DFT results

AgLaO2 (R-3m, rhombohedral), on the lattice of KLaO2 by DFT-LDA (remark: without LO-TO splitting) -> highest Γ-point phonon frequency 381 1/cm
nickel monoaluminide (R-3m, rhombohedral), +1.6% biaxial strain in the (0001) plane, other dimensions held by EAM (force field) (remark: without LO-TO splitting) -> highest Γ-point phonon frequency 360 1/cm